4H-SiC (space group P6₃mc) in which As replaces 6.25% of the Si atoms (3.0×10²¹ cm⁻³), charge-neutral periodic doping, quasicubic site bonded to 4 carbon atoms, cell fixed to the undoped r2SCAN lattice, dopant site symmetry 3m, no spin-orbit interaction by HSE06 on r2SCAN geometries (remark: not checked against measurements; another form is close in energy, and other methods may prefer it) => impurity scattering potential for electrons (rms matrix element times cell volume) at q = 1.18 Å⁻¹ and 0.00 eV from the conduction band edge 18 eV Å³
β-Ga2O3:W (C2/m) with [W] = 1.6×10²¹ cm⁻³ (4.17% of the Ga sites), neutral dopant in a periodic supercell, site coordinated by 6 O, undoped r2SCAN lattice parameters, Cs site symmetry, without SOC by r²SCAN (remark: not checked against measurements; dopant states pin the Fermi level, so the carrier count is an estimate) => impurity scattering potential for electrons (rms matrix element times cell volume) at q = 0.67 Å⁻¹ and 1.21 eV from the conduction band edge 43 eV Å³
Ge (Fd-3m) doped with 1.56 at.% substitutional P (6.8×10²⁰ cm⁻³), regularly spaced neutral dopants, constrained to the pristine r2SCAN cell, no SO coupling, CBM assigned to the L point by HSE06 on r2SCAN geometries (remark: not checked against measurements) => impurity scattering potential for electrons (rms matrix element times cell volume) at q = 0.96 Å⁻¹ and 0.02 eV from the conduction band edge 110 eV Å³
4H-SiC (P63mc) with Sn on 6.25% of the Si sites (3.0×10²¹ cm⁻³), periodic array of neutral dopants, site beside 4 C (hexagonal), at the undoped r2SCAN lattice, site symmetry 3m, no spin-orbit coupling by LAK on r2SCAN geometries (remark: not checked against measurements; another form is close in energy, and other methods may prefer it) => impurity scattering potential for electrons (rms matrix element times cell volume) at q = 1.18 Å⁻¹ and 0.00 eV from the conduction band edge 19 eV Å³
GaN (hexagonal, P63mc) with 6.25% Sn occupancy on the Ga site (2.7×10²¹ cm⁻³), periodic neutral impurities, r2SCAN lattice of the undoped host, spin-orbit coupling neglected by LAK on r2SCAN geometries (remark: not checked against measurements) => impurity scattering potential for electrons (rms matrix element times cell volume) at q = 0.61 Å⁻¹ and 1.21 eV from the conduction band edge 110 eV Å³
ZnO (P63mc) with Ga on 1.39% of the Zn sites (5.9×10²⁰ cm⁻³), periodic array of neutral dopants, at the undoped r2SCAN lattice, no spin-orbit coupling by LAK on r2SCAN geometries (remark: not checked against measurements) => impurity scattering potential for electrons (rms matrix element times cell volume) at q = 0.40 Å⁻¹ and 0.54 eV from the conduction band edge 79 eV Å³
ZnO (hexagonal, P63mc) with 6.25% B occupancy on the Zn site (2.6×10²¹ cm⁻³), periodic neutral impurities, r2SCAN lattice of the undoped host, spin-orbit coupling neglected by HSE06 on r2SCAN geometries (remark: not checked against measurements) => impurity scattering potential for electrons (rms matrix element times cell volume) at q = 0.60 Å⁻¹ and 1.05 eV from the conduction band edge 92 eV Å³
SiGe (F-43m) with C on 3.7% of the Si sites (8.7×10²⁰ cm⁻³), ordered alloy, periodic array of neutral dopants, at the undoped r2SCAN lattice, no spin-orbit coupling by HSE06 on r2SCAN geometries (remark: not checked against measurements) => impurity scattering potential for electrons (rms matrix element times cell volume) at q = 1.07 Å⁻¹ and 0.12 eV from the conduction band edge 24 eV Å³
heavily cerium-doped SnO2 (P42/mnm) with 3.12% tin-site substitution (8.6×10²⁰ cm⁻³), periodic neutral impurities, r2SCAN lattice of the undoped host, spin-orbit coupling neglected by HSE06 on r2SCAN geometries (remark: not checked against measurements) => impurity scattering potential for electrons (rms matrix element times cell volume) at q = 0.66 Å⁻¹ and 1.28 eV from the conduction band edge 140 eV Å³
InGaZnO4 (R3m) with F on 2.78% of the O sites (1.4×10²¹ cm⁻³), crystal with Ga and Zn in separate layers, periodic array of neutral dopants, site beside 1 Ga and 3 Zn, at the undoped r2SCAN lattice, site symmetry m, no spin-orbit coupling by LAK on r2SCAN geometries (remark: not checked against measurements; another form is close in energy, and other methods may prefer it) => impurity scattering potential for electrons (rms matrix element times cell volume) at q = 0.73 Å⁻¹ and 1.51 eV from the conduction band edge 15 eV Å³
β-Ga2O3:Mo (C2/m) with [Mo] = 3.2×10²¹ cm⁻³ (8.33% of the Ga sites), dopants: neutral and periodic, site neighbors: 6 O, lattice: undoped r2SCAN, SOC: off by r²SCAN (remark: not checked against measurements) => impurity scattering potential for electrons (rms matrix element times cell volume) at q = 0.87 Å⁻¹ and 1.74 eV from the conduction band edge 23 eV Å³
4H-SiC (space group P6₃mc) in which As replaces 2.78% of the C atoms (1.3×10²¹ cm⁻³), neutral dopant in a periodic supercell, hexagonal site with 4 Si neighbors, undoped r2SCAN lattice parameters, 3m site symmetry, without SOC by LAK on r2SCAN geometries (remark: not checked against measurements; another form is close in energy, and other methods may prefer it) => impurity scattering potential for electrons (rms matrix element times cell volume) at q = 0.79 Å⁻¹ and 0.40 eV from the conduction band edge 87 eV Å³
Si (Fd-3m) doped with 0.781 at.% substitutional Bi (3.9×10²⁰ cm⁻³), periodic neutral impurities, r2SCAN lattice of the undoped host, spin-orbit coupling neglected by HSE06 on r2SCAN geometries (remark: not checked against measurements) => impurity scattering potential for electrons (rms matrix element times cell volume) at q = 0.58 Å⁻¹ and 0.04 eV from the conduction band edge 51 eV Å³
ZnO (hexagonal, P63mc) with 2.78% Mg occupancy on the Zn site (1.2×10²¹ cm⁻³), periodic neutral impurities, r2SCAN lattice of the undoped host, spin-orbit coupling neglected by HSE06 on r2SCAN geometries (remark: not checked against measurements) => impurity scattering potential for electrons (rms matrix element times cell volume) at q = 0.60 Å⁻¹ and 1.05 eV from the conduction band edge 23 eV Å³
P-substituted 3C-SiC (F-43m, 1.56% of the C sublattice, dopant concentration 7.6×10²⁰ cm⁻³), periodic neutral impurities, r2SCAN lattice of the undoped host, spin-orbit coupling neglected by LAK on r2SCAN geometries (remark: not checked against measurements) => impurity scattering potential for electrons (rms matrix element times cell volume) at q = 1.44 Å⁻¹ and 0.00 eV from the conduction band edge 91 eV Å³
GaN (hexagonal, P63mc) with 6.25% Si occupancy on the Ga site (2.7×10²¹ cm⁻³), periodic neutral impurities, r2SCAN lattice of the undoped host, spin-orbit coupling neglected by LAK on r2SCAN geometries (remark: not checked against measurements) => impurity scattering potential for electrons (rms matrix element times cell volume) at q = 0.61 Å⁻¹ and 1.21 eV from the conduction band edge 37 eV Å³